Simulation summary

| Formula | Space group | Case | Method | Calculated E$_{gap}$ [eV] | observed |
|---|---|---|---|---|---|
| ordered GaAs$_{0.5}$Sb$_{0.5}$ | #115 | same cell size and shape as In$_{2}$AsSb | DFT (PBEsol) | 0.00 | unstrained GaAs0.5Sb0.5 (alloy, F-43m): band gap 0.81 eV |